Computed values

- gaseous Zn(Me-amd)2, name: bis(N,N'-dimethylacetamidinato)zinc: G0W0@ωB97X-D3(BJ)//ωB97X-D3(BJ) (remark: not checked against measurements) binding energy of occupied level 8 (counted from the highest, with levels of like energy grouped) 14.1 eV, binding energy of occupied level 9 (counted from the highest, with levels of like energy grouped) 14.1 eV, binding energy of occupied level 10 (counted from the highest, with levels of like energy grouped) 14.4 eV, binding energy of occupied level 11 (counted from the highest, with levels of like energy grouped) 14.4 eV, binding energy of occupied level 12 (counted from the highest, with levels of like energy grouped) 14.4 eV, binding energy of occupied level 13 (counted from the highest, with levels of like energy grouped) 15.1 eV
- SiO₂(101) surface in the α-cristobalite phase with a silanol number of 4.9 OH/nm² (single silanols), etch step (*O)SiCl3 + HCl(g) → *OH + SiCl4(g) (HCl breaking the last Si-O back bond; once the site has reacted with 2 HCl), 1.63 nm² surface cell: rev-vdW-DF2//r2SCAN+rVV10 (remark: r2SCAN+rVV10 missed its lab check on barriers) activation barrier (from the adsorbed state) 1.78 eV, transition-state energy (relative to the separated reactants) 1.31 eV, reverse barrier (from the adsorbed products) 1.25 eV
- amorphous phase of In-Ga-Zn-O with 1:3:6 cation stoichiometry, Zn atom (bonded to 4 O; to 5 O without the defect; 2.54 Å from the defect) at an O vacancy (charge 0; the missing O was bonded to 1 Ga and 3 Zn; nearest metals Ga at 1.4 Å, Zn at 1.7 Å, Zn at 1.8 Å, Zn at 2.5 Å and Zn at 3.5 Å): r²SCAN (remark: such values missed their lab check; a learned potential made the glass) quadrupole coupling C_Q of ⁶⁷Zn 13.8 MHz, field-gradient asymmetry η 0.43
- β-Si3N4(0001) with 6.0 NH2 and 6.0 NH per nm², then modified (added HCl: 0.7 per nm²), recoil ejection of Si(NH3) from the surface, kick along the outward normal to the group Si(NH3) as a whole, which has 3 Si-N bonds to the surface and whose Si lies 2.70 Å below the highest atom, 1.50 nm² cell at 0 K, one trajectory after a recoil of 33.18 eV, the departing fragment being the kicked atoms with any ligands that hung on them, less any that have broken away: r2SCAN molecular dynamics force pulling the departing fragment back (at 38.03 fs) 3.12 eV/Å, force pulling the departing fragment back (at 45.33 fs) 0.38 eV/Å, force pulling the departing fragment back (at 69.95 fs) 0.49 eV/Å, force pulling the departing fragment back (at 84.3 fs) 0.30 eV/Å, force pulling the departing fragment back (at 97.09 fs) 0.21 eV/Å
- hydroxylated m-HfO₂(1̄11) with terminal and bridging OH coverages of 2.3 and 2.3 nm⁻², Ta atom (in C8H20N2OTa; bonded to 2 N and O, and to 2 O of the surface) of the adsorbed product of the step O-Ta(NtBu)(NEt2)2* + H2O → O-Ta(NtBu)(NEt2)(OH)* + HNEt2 (earlier: Ta(NtBu)(NEt2)3 binds at O-H and loses NEt2 as HNEt2), surface coverage 0.76 nm⁻²: r2SCAN ΔSCF on r2SCAN+rVV10 geometries (remark: not checked against measurements; the product may have lower forms; less sure for a transition metal in a compound) core-level Ta 4f7/2 binding-energy shift (relative to Ta bonded to 4 N in gaseous Ta(NtBu)(NEt2)3) 1.43 eV, initial-state part of the Ta 4f7/2 shift (relative to Ta bonded to 4 N in gaseous Ta(NtBu)(NEt2)3) 2.25 eV, final-state (screening) part of the Ta 4f7/2 shift (relative to Ta bonded to 4 N in gaseous Ta(NtBu)(NEt2)3) -0.82 eV
- the transition state for diffusion of H into the Pt(111) surface, the most weakly bound atom of an adsorbed layer of 10.6 H atoms/nm² (5 per cell), with the others left on the surface, between its most stable site up to 2.15 Å deep and that 2.15 to 4.3 Å deep: rev-vdW-DF2 largest displacement of a host atom (in the cell, from all its H atoms together) 0.13 Å, strain energy of the host lattice (in the cell, from all its H atoms together) 0.46 eV
- amorphous phase of In-Ga-Zn-O with 2:3:1 cation stoichiometry, O atom (bonded to 1 In and 2 Ga; 3.58 Å from the defect) at an O vacancy holding one H (charge -1; as H on metal; the missing O was bonded to 1 In and 2 Ga; nearest metals In at 1.8 Å, Ga at 1.8 Å, Ga at 2.4 Å, Zn at 2.8 Å and In at 2.9 Å): LAK on r2SCAN geometries (remark: such values missed their lab check; a learned potential made the glass; metals trap two of the electrons, and in HSE06 such forms are almost never as stable as charge +1) quadrupole coupling C_Q of ¹⁷O 4.34 MHz
- amorphous phase of In-Ga-Zn-O with 10:1:1 cation stoichiometry, In atom (bonded to 6 O at 2.13 to 2.30 Å), defect-free, melt-quenched sample 7: r²SCAN (remark: such values missed their lab check, which had only other elements; a learned potential made the glass) quadrupole coupling C_Q of ¹¹⁵In 211 MHz, field-gradient asymmetry η 0.76
- amorphous Ga-Zn-O with Ga:Zn = 1:2, Zn atom (bonded to 5 O; to 4 O without the defect; 2.71 Å from the defect) at interstitial H (charge +1; as a hydroxyl; nearest metals Ga at 2.4 Å, Zn at 2.5 Å, Zn at 2.5 Å, Zn at 2.7 Å and Zn at 2.7 Å): LAK on r2SCAN geometries (remark: such values missed their lab check; a learned potential made the glass; includes a lasting rearrangement of the glass; the sign means little, as η is near 1) quadrupole coupling C_Q of ⁶⁷Zn -12.1 MHz
- amorphous In-Zn-O with In:Zn = 1:3, O atom (bonded to 2 In and 2 Zn; 3.39 Å from the defect) at an O vacancy with one H 3.7 Å away (charge -1; as H on metal; the missing O was bonded to 4 Zn; the metals nearest to the vacant site are Zn at 1.3 Å, Zn at 1.7 Å, Zn at 1.7 Å, Zn at 2.8 Å and In at 3.3 Å): HSE06 on r2SCAN geometries (remark: such values missed their lab check; a learned potential made the glass; it may ionize in a larger cell; metals trap two of the electrons, and in HSE06 such forms are almost never as stable as charge +1; includes a lasting rearrangement of the glass) quadrupole coupling C_Q of ¹⁷O -1.48 MHz
- bixbyite Y₂O₃, germanium-on-yttrium substitution (Ge_{Y}), Y site with 6 O ligands, mean bond length 2.28 Å, net spin moment 1 μB when the charge is 0 and 0 μB when it is -1: DD-r2SCAN (remark: one charge is never the lowest (negative U)) transition level above valence band (0/-1) 3.90 eV, transition level below conduction band (0/-1) 2.92 eV
- layered hexagonal AlN alloyed with Be and Sn (16.7% and 16.7% of the cation sublattice, respectively), flat layers imposed, σ = 0, single SQS configuration, Al₃₂Be₈Sn₈N₄₈: r2SCAN+rVV10 effective coordination number of N 3.8, mean bond length of N 1.917 Å
- hydroxylated alpha-Al₂O₃ (0001) carrying 15.3 × 10¹⁴ bridging OH/cm², band of the bend of OH bonded to two Al (the higher in wavenumber of 2 such; one mode per cell) at the reacting site after the step O-H* + RuCp2 → O-Ru(C5H5)* + CpH, cell area 1.4 nm²: GGA-PBEsol (remark: such values missed their lab check in r2SCAN+rVV10; the product may have lower forms; less sure, as it couples to atoms that were held) harmonic wavenumber 772 cm-1
- Si(100)-(2×1), with one H on each dimer atom, C atom (in C7H9Mn; bonded to 2 H and 2 C) of the adsorbed product of the step Si-H* + Mn(EtCp)2 → Si-Mn(EtCp)* + EtCpH, coverage 0.85 per nm²: r2SCAN ΔSCF on r2SCAN+rVV10 geometries (remark: its lab check passed, but had no case like this; the product may have lower forms) core-level C 1s binding energy (from the vacuum level of the adsorbate-free surface, calibrated to one measured line) 290.03 eV
- interface model of orthorhombic Hf₀.₅Zr₀.₅O₂(100) on a-SiO₂, O vacancy with added H (charge +3; 1.4 Å into the amorphous SiO2 from the interface; nearest its centre are H at 0.0 Å, O at 1.0 Å and O at 1.8 Å) in a stack: PBEsol on HSE06 geometries (remark: atoms' shifts narrowly missed their lab check; one small model of the interface; the alloy is an ordered stand-in; includes a wider rearrangement of the stack; atoms move off their sites; the passivant doesn't stay bonded at the defect) initial-state O 1s binding-energy shift caused by the defect (one atom 1.0 Å from the defect's centre) 1.55 eV, initial-state O 1s binding-energy shift caused by the defect (one atom 1.8 Å from the defect's centre) 1.01 eV, initial-state Si 2p binding-energy shift caused by the defect (one atom 2.5 Å from the defect's centre) 1.46 eV, initial-state O 1s binding-energy shift caused by the defect (one atom 2.5 Å from the defect's centre) 0.90 eV, initial-state O 1s binding-energy shift caused by the defect (one atom 2.7 Å from the defect's centre, the lower in value of 2 sorts there) 0.72 eV, initial-state O 1s binding-energy shift caused by the defect (one atom 2.7 Å from the defect's centre, the higher in value of 2 sorts there) 1.14 eV
- amorphous InGaZnO4 of low density (4.75 g/cm³), O atom (neighbours Zn at 1.96 Å (which has 4 O), In at 2.17 Å (5 O), In at 2.18 Å (6 O), In at 2.27 Å (5 O)), defect-free, quenched sample 8, 1 eV broadening, energy scale calibrated to ZnO's measured peak: r2SCAN with half a core hole (remark: such values missed their lab check; a learned potential made the glass) onset of the O K-edge absorption (where the cross-section reaches 0.25 Mb) 531.49 eV, centroid of the O K-edge absorption (over 528 to 548 eV) 538.54 eV, peak energy of the O K-edge absorption (1st of 3 peaks) 533.4 eV, peak energy of the O K-edge absorption (2nd of 3 peaks) 535.5 eV, peak energy of the O K-edge absorption (3rd of 3 peaks) 537.5 eV